DFT results

We ran r2SCAN+rVV10 on Ac2Ni2Se (R-3m) and found that its reflectance at 450 nm is 37 %, its reflectance at 550 nm is 40 %, its reflectance at 633 nm is 42 % and its reflectance at 650 nm is 43 %.

When SrMgIr2Si (P4/nmm) is calculated with r²SCAN, the reflectance at 450 nm is 49 %, the reflectance at 550 nm is 54 %, the reflectance at 633 nm is 53 % and the reflectance at 650 nm is 52 %.

When SrRhZnGa (R3m) is calculated with r²SCAN, the reflectance at 450 nm is 49 %, the reflectance at 550 nm is 51 %, the reflectance at 633 nm is 56 % and the reflectance at 650 nm is 59 %.

When Fe3Ni4Zn (Pmmm) is calculated with r²SCAN, the reflectance at 450 nm is 59 %, the reflectance at 550 nm is 60 %, the reflectance at 633 nm is 61 % and the reflectance at 650 nm is 61 %.

When Ca$_{2}$Pd$_{6}$Sn (C2/m) is calculated with r²SCAN, the reflectance at 450 nm is 52 %, the reflectance at 550 nm is 57 %, the reflectance at 633 nm is 58 % and the reflectance at 650 nm is 59 %.

When Sr$_{3}$Al$_{3}$Si$_{2}$ (Cmcm) is calculated with r²SCAN, the reflectance at 450 nm is 46 %, the reflectance at 550 nm is 43 %, the reflectance at 633 nm is 43 % and the reflectance at 650 nm is 43 %.

We ran r²SCAN on Ca$_{3}$AgZn$_{2}$ (P4/mmm) and found that its reflectance at 450 nm is 53 %, its reflectance at 550 nm is 41 %, its reflectance at 633 nm is 59 % and its reflectance at 650 nm is 66 %.

We ran r2SCAN+rVV10 on La$_{10}$Ga$_{5}$Br$_{4}$ (I4/mcm) and found that its reflectance at 450 nm is 50 %, its reflectance at 550 nm is 52 %, its reflectance at 633 nm is 52 % and its reflectance at 650 nm is 51 %.

When Y$_{2}$IrGa$_{8}$ (P4/mmm) is calculated with r²SCAN, the reflectance at 450 nm is 62 %, the reflectance at 550 nm is 60 %, the reflectance at 633 nm is 63 % and the reflectance at 650 nm is 63 %.

When La$_{3}$Rh$_{4}$P$_{4}$ (Immm) is calculated with r²SCAN, the reflectance at 450 nm is 44 %, the reflectance at 550 nm is 44 %, the reflectance at 633 nm is 49 % and the reflectance at 650 nm is 48 %.

We ran r²SCAN on LaPtAu (C2/m) and found that its reflectance at 450 nm is 47 %, its reflectance at 550 nm is 45 %, its reflectance at 633 nm is 43 % and its reflectance at 650 nm is 43 %.

When NiCu$_{3}$ (Fm$\bar{3}$m) is calculated with r²SCAN, the reflectance at 450 nm is 60 %, the reflectance at 550 nm is 65 %, the reflectance at 633 nm is 66 % and the reflectance at 650 nm is 67 %.

We ran r²SCAN on LaRh$_{5}$As$_{2}$ (Immm) and found that its reflectance at 450 nm is 54 %, its reflectance at 550 nm is 57 %, its reflectance at 633 nm is 57 % and its reflectance at 650 nm is 58 %.

We ran r²SCAN on ScZn$_{2}$Si (P4/mmm) and found that its reflectance at 450 nm is 63 %, its reflectance at 550 nm is 63 %, its reflectance at 633 nm is 58 % and its reflectance at 650 nm is 57 %.

We ran r²SCAN on Y$_{3}$TaB$_{7}$ (Cmcm) and found that its reflectance at 450 nm is 38 %, its reflectance at 550 nm is 40 %, its reflectance at 633 nm is 41 % and its reflectance at 650 nm is 41 %.

When MoPd$_{9}$Ag$_{2}$ (P4/mmm) is calculated with r²SCAN, the reflectance at 450 nm is 64 %, the reflectance at 550 nm is 65 %, the reflectance at 633 nm is 65 % and the reflectance at 650 nm is 66 %.

We ran r2SCAN+rVV10 on Y6Sb3TeSe2 (C2/m) and found that its reflectance at 450 nm is 33 %, its reflectance at 550 nm is 29 %, its reflectance at 633 nm is 24 % and its reflectance at 650 nm is 23 %.

We ran r²SCAN on Cr$_{3}$MnAl$_{2}$ (P4mm) and found that its reflectance at 450 nm is 51 %, its reflectance at 550 nm is 52 %, its reflectance at 633 nm is 51 % and its reflectance at 650 nm is 51 %.

We ran r²SCAN on BaRhSn (P4/nmm) and found that its reflectance at 450 nm is 44 %, its reflectance at 550 nm is 39 %, its reflectance at 633 nm is 52 % and its reflectance at 650 nm is 55 %.

When Li$_{2}$La$_{3}$Pb$_{4}$ (C2/m) is calculated with r²SCAN, the reflectance at 450 nm is 51 %, the reflectance at 550 nm is 48 %, the reflectance at 633 nm is 49 % and the reflectance at 650 nm is 49 %.

When La$_{2}$AuAl$_{6}$Si$_{4}$ (R$\bar{3}$m) is calculated with r²SCAN, the reflectance at 450 nm is 48 %, the reflectance at 550 nm is 47 %, the reflectance at 633 nm is 46 % and the reflectance at 650 nm is 47 %.

We ran r²SCAN on La$_{4}$Ru$_{2}$Ag$_{5}$ (P2/m) and found that its reflectance at 450 nm is 51 %, its reflectance at 550 nm is 54 %, its reflectance at 633 nm is 55 % and its reflectance at 650 nm is 55 %.

When La$_{2}$Pt$_{4}$GeAs$_{3}$ (P$\bar{4}$m2) is calculated with r²SCAN, the reflectance at 450 nm is 45 %, the reflectance at 550 nm is 47 %, the reflectance at 633 nm is 45 % and the reflectance at 650 nm is 45 %.

We ran r²SCAN on CaPd$_{4}$AlSn$_{2}$ (R$\bar{3}$m) and found that its reflectance at 450 nm is 41 %, its reflectance at 550 nm is 54 %, its reflectance at 633 nm is 66 % and its reflectance at 650 nm is 66 %.

When tau-Zr$_{2}$Ni$_{21}$B$_{6}$ is calculated with r²SCAN, the reflectance at 450 nm is 52 %, the reflectance at 550 nm is 55 %, the reflectance at 633 nm is 55 % and the reflectance at 650 nm is 55 %.

When Sr$_{2}$LaCu$_{6}$ (P6/mmm) is calculated with r²SCAN, the reflectance at 450 nm is 48 %, the reflectance at 550 nm is 49 %, the reflectance at 633 nm is 61 % and the reflectance at 650 nm is 62 %.

We ran r2SCAN+rVV10 on Sb$_{4}$Te$_{2}$Se (R$\bar{3}$m) and found that its reflectance at 450 nm is 68 %, its reflectance at 550 nm is 67 %, its reflectance at 633 nm is 64 % and its reflectance at 650 nm is 64 %.

We ran r²SCAN on Sr$_{2}$Pt$_{3}$Zn$_{4}$ (Cmce) and found that its reflectance at 450 nm is 52 %, its reflectance at 550 nm is 51 %, its reflectance at 633 nm is 57 % and its reflectance at 650 nm is 57 %.

When TiFe4Pt (F-43m) is calculated with r²SCAN, the reflectance at 450 nm is 53 %, the reflectance at 550 nm is 61 %, the reflectance at 633 nm is 61 % and the reflectance at 650 nm is 62 %.

We ran r²SCAN on Mg$_{5}$Ag (P$\bar{6}$2m) and found that its reflectance at 450 nm is 88 %, its reflectance at 550 nm is 88 %, its reflectance at 633 nm is 87 % and its reflectance at 650 nm is 86 %.

We ran r²SCAN on YCuIn$_{2}$ (I4/mmm) and found that its reflectance at 450 nm is 62 %, its reflectance at 550 nm is 63 %, its reflectance at 633 nm is 61 % and its reflectance at 650 nm is 61 %.

When Hf$_{3}$NbRu$_{4}$ (Pmmm) is calculated with r²SCAN, the reflectance at 450 nm is 52 %, the reflectance at 550 nm is 52 %, the reflectance at 633 nm is 53 % and the reflectance at 650 nm is 52 %.